Calculated properties

The reaction Si2H6(g) + H* → SiH3* + SiH4(g) (exchange with a surface group; the molecule's Si atom gives one of its own H atoms to the leaving group, and takes the surface's) at a surface Si atom at a step's edge on H-terminated Si(001)-(2×1) stepped surface whose SB step edges are not rebonded (slab model with a 4.73 nm² lateral cell) was studied in r²SCAN+rVV10, where its Si-Si bond length of the newly formed bond in the product equals 2.35 Å and its interatomic distance of the newly created Si-H bond in the reaction product equals 1.48 Å.